First-principles data

Cu in Fm-3m, cubic, interstitial-interstitial H–N complex, 108-site cell, pair separation 5.07 Å, no common host neighbours, H with 6 and N with 6 Cu neighbours; DFT-r2SCAN; relaxation volume change ΔV_rel on pairing: -0.1 Å³; maximum displacement d_max of the host atoms: 0.13 Å; q_Bader(H): -0.28 e; closest H-Cu contact: 1.82 Å; q_Bader(N): -1.20 e; closest N-Cu contact: 1.91 Å